Computed values

Calculations on the aqueous Si(SiH3)3–Cl + F⁻ reaction (Si–Cl scission, cluster model of Si after halogen etching) (with 2 extra explicit water molecules and 1 M etchant, via an associative route) with ωB97M-V/SMD//B3LYP-D4 (remark: this method missed its lab check; no saddle was found, so a constrained structure stands in for it) yield an electronic energy of the second transition state relative to the separated reactants (Si-Cl breaks) of -100.1 kJ/mol.

With ωB97M-V/SMD//B3LYP-D4, we obtain for the wet-chemical oxidation by H2SO5 of the Si-C bond of Si(OH)F2-CH2SiH3, a molecular cluster representing SiC or SiCO, in water (microsolvated by 3 additional waters, 1 M etchant with its components preassociated, oxidation via a stepwise route) (remark: this method missed its lab check; probably too high, as this functional overestimates saddles with a long O-O bond) an electronic energy of the second transition state relative to the separated reactants (C-O forms, Si-C breaks, O-O breaks and H transfer) of 90.0 kJ/mol.

Calculations on the cleavage of the Zr-O bond in Zr(OH)3-OSi(OH)3 (a model cluster for Zr silicate) by aqueous HCl (3 additional explicit water molecules, 1 M preassociated etchant, incoming ligand binds to the metal first) with ωB97M-V/SMD//B3LYP-D4 (remark: this method missed its lab check; includes the metal's uptake of water; the metal may hold too few waters; forms with a further bridge, which can be much lower, were left out) yield an electronic energy of the second transition state relative to the separated reactants (2 H transfers) of -103.3 kJ/mol.

Calculations on Si–O bond cleavage in Si(OSiH3)2(OH)-OSiH3 (SiO2 cluster model) by HF with HCl in aqueous solution (3 additional explicit water molecules, 1 M preassociated etchant, associative pathway) with ωB97M-V/SMD//B3LYP-D4 (remark: this method missed its lab check) yield an electronic energy of the second transition state relative to the separated reactants (H transfer) of -29.1 kJ/mol, an electronic energy of the second intermediate relative to the separated reactants (adduct) of -36.7 kJ/mol and an electronic energy of the third transition state relative to the separated reactants (H transfer) of -22.5 kJ/mol.